Calculated properties

Task: estimate the HSE06 result for Nb₂Mo₂CN₂ (space group Imm2, orthorhombic).
Answer: heat of formation -0.56 eV per atom

Task: estimate the rev-vdW-DF2 result for VTe₂ (space group P6̄m2, hexagonal).
Answer: heat of formation -0.28 eV per atom